Calculated properties

## β-silicon nitride, technetium atom occupying a silicon lattice site, charge +2, spin 1/2, about Cs symmetry, nucleus: Si with 4 N at 1.71 to 1.78 Å, 3.02 Å from the atom with the most spin, mean of 2 alike
HSE06 results
remark: the isotropic part lacks core polarization
isotropic hyperfine interaction with the ²⁹Si nucleus: -16.2 MHz
²⁹Si dipolar hyperfine coupling T (A∥ = a_iso + 2T): -2.08 MHz

## BN [F-43m], Si on B's site next to a vacancy of N, charge +1, spin 1/2, about Cs symmetry, nucleus: B with 4 N at 1.55 to 1.56 Å, 2.47 Å from the atom with the most spin, mean of 2 alike
r2SCAN on HSE06 geometries results
remark: in a test radical the isotropic part was over 25% off the all-electron value
isotropic hyperfine parameter a for ¹¹B: 12.9 MHz
axial part b of the boron-11 hyperfine tensor (where A∥ = a + 2b): 1.86 MHz

## H₃PO₄ etching step in water breaking the Si-O bond of SiF-O at a corner of the otherwise H-capped prism Si₆O₉, on the edge between its two triangles, a cluster model of SiO₂, associative attack at 1 molar etchant, with 3 more water molecules included explicitly
ωB97M-V/SMD//B3LYP-D4 results
remark: this method missed its lab check; the change with temperature is unreliable; the vibrations don't confirm a saddle
maximum Gibbs energy rise from the reactants or any minimum to a later transition state at 80 °C: 79.3 kJ mol⁻¹
lg(k/s⁻¹) per bond from Eyring theory at 80 °C and c(etchant) = 1 mol/L: 1.1
maximum Gibbs energy rise from the reactants or any minimum to a later transition state at 160 °C: 97.2 kJ mol⁻¹
lg(k/s⁻¹) per bond from Eyring theory at 160 °C and c(etchant) = 1 mol/L: 1.2

## α-cristobalite SiO₂(101) with 4.9 Q3 silanols (single Si-OH) per nm², reaction O-V(NMe2)3* → O-V(NMe2)(NMeCH2)* + HNMe2 (hydrogen transfer between ligands; following O-H* + V(NMe2)4 → O-V(NMe2)3* + HNMe2; the grafted V is bonded to one O of the surface), cell cross-section 1.63 nm² parallel to the surface
r2SCAN+rVV10 results
remark: the reference surface isn't in its lowest form
ZPE correction to Ea (initial state of the path as reference): -0.13 eV

## the reaction AlH3(N(CH3)3)* → AlH3* + N(CH3)3* on Ru(0001) precovered with 9.8 O per nm², 1.02 nm² cell
harmonic transition-state theory on RPBE//rev-vdW-DF2 results
remark: the barrier may be too high, as the path starts above the reactants' lowest state; any barrier to entering the layer is left out; may be too fast, as any rise to the separated fragments isn't counted
log10(reaction probability per collision from the gas) at 300 °C, site blocking by the layer ignored: -0.1

## Al(CH3CH(CH2)CH3)2(dmap) adsorbed on Al/Cu-terminated θ-CuAl2(101), dmap: 1-dimethylamino-2-propoxide
detailed balance with unit sticking on optB88-vdW//rev-vdW-DF2 results
remark: the same calculation in rev-vdW-DF2 missed its lab check on binding energies
log10 of the rate constant for desorption in s⁻¹ at 200 °C: -0.5
log10 of the rate constant for desorption in s⁻¹ at 300 °C: 2.9
log10 of the rate constant for desorption in s⁻¹ at 400 °C: 5.2

## unsupported (101) nanosheet comprising 8 cationic layers of orthorhombic Pca21-Hf₀.₅Zr₀.₅O₂, P along c, Hf and Zr ordered on alternate planes, F⁻ adsorption on the positive side and F-for-O substitution on the negative side, 2 of each per 37 Å²
HSE06 on r2SCAN+rVV10 geometries results
remark: not checked against measurements; includes the effect of the field from its faces' net charge; the bare film is only metastable; it may have no barrier to the lower form; only metastable
ΔE_rxn per surface charge pair for bare slab + HF → modified slab + H₂O: -2.459 eV

## aqueous conversion of [Hg(C2H8N2)(OH)(H2O)]⁺ (distorted seesaw, singlet, ligand bound by 2 amine N) to [Hg(C2H8N2)(OH)]⁺ (T-shaped, singlet, ligand bound by 2 amine N), balanced by liquid water; ligand, in any protonation state: ethylenediamine
ωB97M-V/SMD//B3LYP-D4 with no outer waters results
remark: not checked against measurements
standard Gibbs energy difference (products − reactants) at 25 °C: -4.8 kJ mol⁻¹

## reactant-side complex (gas-phase protolysis, Ta(CH₃)₃Cl₂ + PH₃ → Ta(CH₃)₃(PH₂)Cl + HCl), singlet spin state
PBE0-D3(BJ)//ωB97X-D3(BJ) results
remark: not checked against measurements
enthalpy at 298 K with respect to the infinitely separated reactants: -9.1 kJ mol⁻¹

## 2H-WS₂ (P63/mmc) with 6.25% of the S atoms replaced by Te (2.3×10²¹ cm⁻³), bulk layered host at its undoped r2SCAN+rVV10 lattice constants, regularly spaced neutral dopants, without spin-orbit effects
r2SCAN on r2SCAN+rVV10 geometries results
remark: not checked against measurements
valence-band shift ΔEv relative to the undoped crystal, aligned at the host cores: 0.047 eV
Bloch character retained by the valence band edge: 96 %
Te share of the VB edge: 1.3 %
ΔE_CBM (doped minus undoped, host cores aligned): -0.063 eV
conduction-band-edge spectral weight after doping: 95 %
fraction of the conduction band edge state on tellurium: 4.6 %

## thermal ALD recipe for Co on Co(0001) (Co(acac)2 dose, purge, NH₃ dose, purge), doses: 10 Pa for 2 s then 100 Pa for 10 s, with 5 s purges, acac: acetylacetonate
a mean-field microkinetic model on RPBE//rev-vdW-DF2 (worse than guessing on published processes) results
remark: this model missed its lab check; the model has no sink for the precursor's carbon, so any that stays limits growth; saturation is unsure, as dense layers rebuild the surface; no growth of Co; that may be false, as this functional puts deposition too far uphill
net areal density of Co atoms added per cycle at 100 °C: 0.00 atoms/nm²
net areal density of Co atoms added per cycle at 200 °C: 0.00 atoms/nm²
net areal density of Co atoms added per cycle at 300 °C: 0.00 atoms/nm²
net areal density of Co atoms added per cycle at 400 °C: 0.00 atoms/nm²

## GaAl₇N₈ [No. 8], carbon atom occupying a nitrogen lattice site, ordered alloy, Wyckoff position 2a, neighbors: 3 Al + 1 Ga, mean distance 1.91 Å
HSE06 results
nearest-neighbour C–N distance, charge state +3: 1.18 Å
carbon displacement from the lattice site in the +3 charge state: 2.27 Å